Calculated properties

rev-vdW-DF2 gives (CH3)3CN-precovered Mo(110) (2.9 (CH3)3CN per nm²) with adsorbed N2H4 (1.75 nm² of surface per periodic cell) a longest N-H bond length in the adsorbate of 1.03 angstrom.